Crystal, Case, Theory, Remark, Isotopic shift in harmonic frequency on replacing ¹⁴N with ¹⁵N at a site 1.53 Å from the defect's B [cm^-1]
Ga1 N1, "manganese incorporated on the gallium sublattice next to boron incorporated on the gallium sublattice (Mn_{Ga}–B_{Ga}), charge +2, Cs symmetry, local vibrational mode: the 5th highest of 8 found about its light atoms, mostly of atoms other than the defect's B, in a phonon gap", r2SCAN meta-GGA, "its lab check passed, but had no case like this", -8.1